DFT results

## SiClOCH(CH2N(CH3)2)(CH3) adsorbed on Ni/Si-terminated NiSi(010) (axes b < a < c)
rev-vdW-DF2 results
remark: some starts fell apart, so it may be short-lived
Si–Cl bond distance in the adsorbate: 2.13 Å